tetragonal CaTiO3 (I4/mcm), -0.75% uniaxial strain along [110]
functional: SOGGA11
remark: doubtful
mean electron mass: 0.85 electron masses

C5FeO5 (C2/c, #15), at p = 4 GPa
functional: DFT (LDA)
mean electron mass: 4.02 electron masses

chalcopyrite-type CuPN2, biaxially strained by +0.8% in the (100) plane
functional: DFT-PBEsol
mean electron mass: 0.42 electron masses

Ta3NbO10 (Cm), at 8 GPa
functional: optB88-vdW
remark: doubtful: the cell's symmetry or starting geometry may have kept it from a lower structure
mean electron mass: 1.26 electron masses